According to r2SCAN+D3(BJ), the copper chloride CuCl3 [#12] (remark: not the ground state) has a ρ_calc of 3.232 g/cm³, a mean nearest-neighbour distance of 2.329 Å, a cell length a of 5.947 Å, a length of lattice vector b of 10.28 Å, a lattice constant c of 6.005 Å and a cell angle beta (conventional cell) of 108.1 degrees.
According to r²SCAN, BaInPdCd [R3m] has a ρ_calc of 6.796 g/cm³, a mean nearest-neighbour distance of 2.913 Å, a cell length a of 4.795 Å, a lattice constant c of 17.34 Å and an average of the 6 shortest interatomic distances from the In site of 2.874 Å.
At the r²SCAN level, the Ta-V-Co-Ni compound Ta2VCo2Ni [#12] shows a ρ_calc of 12.55 g/cm³, a mean nearest-neighbour distance of 2.494 Å, a cell length a of 8.107 Å, a length of lattice vector b of 4.864 Å, a lattice constant c of 4.774 Å and a cell angle beta (conventional cell) of 124.1 degrees.
According to r²SCAN, SrLi6F8 [R-3] has a ρ_calc of 2.961 g/cm³, a mean nearest-neighbour distance of 1.904 Å, a cell length a of 8.194 Å, a lattice constant c of 8.137 Å and an average of the 7 shortest interatomic distances from the Li site of 2.284 Å.
At the HSE06 level, CsRb3TeHI [#44] shows a ρ_calc of 3.498 g/cm³, a mean nearest-neighbour distance of 3.213 Å, a cell length a of 5.565 Å, a length of lattice vector b of 5.627 Å, a lattice constant c of 19.55 Å and an average Cs nearest-neighbor distance of 2.906 Å.
At the r²SCAN level, the Ir-Cu-Ga compound IrCuGa4 [#123] shows a ρ_calc of 8.986 g/cm³, a mean nearest-neighbour distance of 2.512 Å, a cell length a of 4.137 Å, a lattice constant c of 5.772 Å and an average of the 4 shortest interatomic distances from the Ga site of 2.522 Å.
At the r²SCAN level, Sr2Au2AsPO8 [#38] shows a ρ_calc of 6.454 g/cm³, a mean nearest-neighbour distance of 1.811 Å, a cell length a of 6.706 Å, a length of lattice vector b of 6.204 Å, a lattice constant c of 9.932 Å and a mean interatomic distance between gold and its 2 nearest neighbouring atoms of 2.103 Å.
According to r²SCAN, the gallium magnesium germanide GaMg2Ge [#160] has a ρ_calc of 3.729 g/cm³, a mean nearest-neighbour distance of 2.675 Å, a cell length a of 4.430 Å, a lattice constant c of 15.01 Å and an average of the 7 shortest interatomic distances from the Mg site of 2.864 Å.
At the PBEsol level, ordered Hf0.5Zr0.5Ge [#123] shows a ρ_calc of 8.805 g/cm³, a mean nearest-neighbour distance of 2.694 Å, a cell length a of 3.811 Å, a lattice constant c of 5.388 Å and an average of the 6 shortest interatomic distances from the Ge site of 2.695 Å.
At the r²SCAN level, PbGeSi4 [#156] shows a ρ_calc of 4.634 g/cm³, a mean nearest-neighbour distance of 2.421 Å, a cell length a of 4.035 Å, a lattice constant c of 9.967 Å and an average of the 4 shortest interatomic distances from the Pb site of 2.589 Å.
According to r²SCAN, the Cd-Au-Al compound CdAu2Al [#123] has a ρ_calc of 12.73 g/cm³, a mean nearest-neighbour distance of 2.770 Å, a cell length a of 3.159 Å, a lattice constant c of 6.970 Å and an average of the 14 shortest interatomic distances from the Cd site of 3.101 Å.
According to r²SCAN, Ag3InSnBi [R3] has a ρ_calc of 9.349 g/cm³, a mean nearest-neighbour distance of 2.970 Å, a cell length a of 5.884 Å, a lattice constant c of 13.62 Å and an average of the 8 shortest interatomic distances from the Ag site of 2.999 Å.
At the r²SCAN level, NaMgP [P4/nmm] shows a ρ_calc of 2.049 g/cm³, a mean nearest-neighbour distance of 2.690 Å, a cell length a of 4.292 Å, a lattice constant c of 6.887 Å and a mean interatomic distance between phosphorus and its 9 nearest neighbouring atoms of 2.906 Å.
At the r²SCAN level, the titanium silicide Ti3Si4 [#139] shows a ρ_calc of 4.156 g/cm³, a mean nearest-neighbour distance of 2.651 Å, a cell length a of 3.273 Å, a lattice constant c of 19.09 Å and an average distance from the Ti site to the atoms in its nearest-neighbour shell of 2.822 Å.
At the r²SCAN level, the Pd-Ga compound PdGa3 [#63] shows a ρ_calc of 7.609 g/cm³, a mean nearest-neighbour distance of 2.580 Å, a cell length a of 5.056 Å, a length of lattice vector b of 12.12 Å, a lattice constant c of 4.494 Å and an average of the 12 shortest interatomic distances from the Ga site of 2.941 Å.
According to r²SCAN, the titanium cobalt phosphide TiCo2P2 [#164] has a ρ_calc of 5.901 g/cm³, a mean nearest-neighbour distance of 2.230 Å, a cell length a of 3.592 Å, a lattice constant c of 5.733 Å and an average of the 6 shortest interatomic distances from the Ti site of 2.550 Å.
At the r2SCAN+D3(BJ) level, HfPt2S5Se [#156] shows a ρ_calc of 7.340 g/cm³, a mean nearest-neighbour distance of 2.453 Å, a cell length a of 3.598 Å, a lattice constant c of 16.30 Å and an average of the 6 shortest interatomic distances from the Pt site of 2.420 Å.
According to r²SCAN, the Al-Co compound Al3Co2 [#164] has a ρ_calc of 4.945 g/cm³, a mean nearest-neighbour distance of 2.402 Å, a cell length a of 3.992 Å, a lattice constant c of 4.837 Å and an average of the 11 shortest interatomic distances from the Co site of 2.515 Å.
At the r²SCAN level, CsLaSTe [#160] shows a ρ_calc of 4.722 g/cm³, a mean nearest-neighbour distance of 3.198 Å, a cell length a of 4.527 Å, a lattice constant c of 25.65 Å and an average of the 6 shortest interatomic distances from the Cs site of 3.712 Å.
According to r²SCAN, Zn3Cd3SeTe5 [P3m1] has a ρ_calc of 5.609 g/cm³, a mean nearest-neighbour distance of 2.683 Å, a cell length a of 4.412 Å, a lattice constant c of 21.96 Å and an average of the 4 shortest interatomic distances from the Zn site of 2.661 Å.
At the PBEsol level, Ba2La2InGa3Al4 [#107] shows a ρ_calc of 5.226 g/cm³, a mean nearest-neighbour distance of 2.902 Å, a cell length a of 6.292 Å, a lattice constant c of 15.80 Å and an average of the 8 shortest interatomic distances from the La site of 3.234 Å.
At the r²SCAN level, the magnesium scandium tungsten oxide MgScWO4 [#74] shows a ρ_calc of 6.620 g/cm³, a mean nearest-neighbour distance of 1.987 Å, a cell length a of 5.579 Å, a length of lattice vector b of 6.415 Å, a lattice constant c of 8.888 Å and a mean interatomic distance between tungsten and its 6 nearest neighbouring atoms of 2.112 Å.
According to HSE06, the yttrium scandium niobium oxide YScNb2O8 [#3] has a ρ_calc of 5.135 g/cm³, a mean nearest-neighbour distance of 1.946 Å, a cell length a of 4.962 Å, a length of lattice vector b of 5.661 Å, a lattice constant c of 5.162 Å and a cell angle beta (conventional cell) of 93.02 degrees.
According to r²SCAN, the tantalum hafnium molybdenum phosphide Ta2HfMoP4 [#25] has a ρ_calc of 9.884 g/cm³, a mean nearest-neighbour distance of 2.522 Å, a cell length a of 3.300 Å, a length of lattice vector b of 6.661 Å, a lattice constant c of 5.810 Å and an average of the 6 shortest interatomic distances from the Hf site of 2.586 Å.
According to r²SCAN, TiGe3O8 [P-4m2] has a ρ_calc of 2.523 g/cm³, a mean nearest-neighbour distance of 1.728 Å, a cell length a of 5.675 Å, a lattice constant c of 8.045 Å, a mean interatomic distance between titanium and its 4 nearest neighbouring atoms of 1.792 Å and a mean interatomic distance between germanium and its 4 nearest neighbouring atoms of 1.722 Å.
At the HSE06 level, the magnesium lead sulfide MgPb3S4 [#12] shows a ρ_calc of 6.567 g/cm³, a mean nearest-neighbour distance of 2.736 Å, a cell length a of 13.58 Å, a length of lattice vector b of 4.080 Å, a lattice constant c of 7.196 Å and a cell angle beta (conventional cell) of 100.9 degrees.
According to r²SCAN, the Zr-Cu-Pd-Al compound Zr3CuPd2Al3 [#189] has a ρ_calc of 6.721 g/cm³, a mean nearest-neighbour distance of 2.654 Å, a cell length a of 7.073 Å, a lattice constant c of 3.599 Å and an average of the 9 shortest interatomic distances from the Cu site of 2.613 Å.
At the HSE06 level, silicon(IV) oxide [#33] shows a ρ_calc of 2.173 g/cm³, a mean nearest-neighbour distance of 1.609 Å, a cell length a of 5.112 Å, a length of lattice vector b of 7.096 Å, a lattice constant c of 5.063 Å and an average of the 4 shortest interatomic distances from the Si site of 1.610 Å. Measurements on SiO2 (amorphous, fused quartz glass) find a density of 2.2 g/cm³ (293 K).
According to r²SCAN, YFO [#167] has a ρ_calc of 5.623 g/cm³, a mean nearest-neighbour distance of 2.041 Å, a cell length a of 5.504 Å, a lattice constant c of 13.02 Å and an average of the 12 shortest interatomic distances from the Y site of 2.740 Å. In experiments on YFeO3 (perovskite, Pnma), the density is 5.667 g/cm³ (from unit-cell volume).
At the r²SCAN level, the Nb-Ta-Mo compound Nb4TaMo [#164] shows a ρ_calc of 10.23 g/cm³, a mean nearest-neighbour distance of 2.803 Å, a cell length a of 4.650 Å, a lattice constant c of 5.622 Å and an average of the 8 shortest interatomic distances from the Ta site of 2.836 Å.
At the r²SCAN level, Ag2SiTeO6 [R3] shows a ρ_calc of 6.317 g/cm³, a mean nearest-neighbour distance of 1.932 Å, a cell length a of 4.980 Å, a lattice constant c of 17.16 Å and an average distance from the Ag site to the atoms in its nearest-neighbour shell of 2.472 Å.
According to r²SCAN, the Ag-Cu compound AgCu [#129] has a ρ_calc of 9.864 g/cm³, a mean nearest-neighbour distance of 2.591 Å, a cell length a of 2.804 Å, a lattice constant c of 7.343 Å and an average of the 12 shortest interatomic distances from the Ag site of 2.818 Å. Measurements on AgCu (amorphous) find a density of 9.75 g/cm³ (metallic glass).